Simulation summary

When a neutral missing oxygen atom in Nb28Ba7O43 in P2/m is calculated with DFT (r2SCAN), the vacancy-induced Δμ_tot is 0.00 μ_B.
We ran r²SCAN+rVV10 on NiBF6 in C2/m (remark: the magnetic order is undecided) and found that its largest atom-resolved magnetic moment is 0.96 μ_B, its magnetization is 0.13 T and its energy of the lowest non-ferromagnetic order relative to the ferromagnetic state is 0.0 meV per magnetic atom.
When LuB2C2 in P4/mbm is calculated with DFT (r2SCAN), the magnetic moment per atom is 0.00 μ_B/atom.
When ZnHg2Nb6 in I4/mmm is calculated with r²SCAN+rVV10, the E_f is 0.03 eV per atom.
When HgOS in P2_1 is calculated with r²SCAN+rVV10, the magnetic moment per atom is 0.00 μ_B/atom.
When Li2HgSiSe4 in P21 is calculated with r²SCAN+rVV10, the crystallographic density Dx is 4.84 g/cm^3, the E_hull (compound itself excluded from the hull) is -7 meV atom⁻¹ and the atomization energy per atom is 3.27 eV per atom.
When Cu6Al5IrTe12 in I-4 is calculated with r²SCAN+rVV10, the average volume per atom is 26.7 Å3/atom.
When AlZnSbTe in Pmn2_1 is calculated with hybrid DFT (HSE06), the calculated smallest valence-to-conduction band separation at the same k-point is 2.21 eV.